DFT results

| Crystal | Space group | Theory | Lowest optical phonon at the zone centre (negative if imaginary) [cm⁻¹] |
|---|---|---|---|
| hexagonal Al<sub>3</sub>Cu<sub>3</sub>Rh<sub>2</sub> | No. 189 | SevenNet-l3i5 (machine-learned potential) | 39.82 |